Computed values

compound & case & functional & remark & result \\
\hline
monoclinic hafnia & Ta dopant on a Hf site neighboring a C dopant on an O site, charge +3, on the O site with 3 Hf at 2.04 to 2.14 Å, atom: Ta with 6 O at 1.96 to 2.29 Å and 1 C at 2.03 Å, part of the defect & HSE06 ΔSCF on r²SCAN geometries & such values missed their lab check, which had only other elements; the frozen core may make Ta's shifts 10 to 20% too large & core-level Ta 4f binding-energy shift (relative to Ta on Hf's site at charge +1) -0.43 eV \\
TaN(001)/monoclinic HfO2(001)/TaN(001) & Ta atom (bonded to 5 N at 1.97 to 2.53 Å; 2.0 Å from the defect's centre; in the electrode's outer plane) at an O vacancy (2.0 Å into the monoclinic HfO2(001) from the electrode's outer plane) in a stack & LAK ΔSCF on r²SCAN geometries & atoms' shifts narrowly missed their lab check; one small model of the interface; the stack has a lower, rebuilt form; atoms move off their sites & core-level Ta 4f binding-energy shift (relative to the same atom without the defect) -0.06 eV \\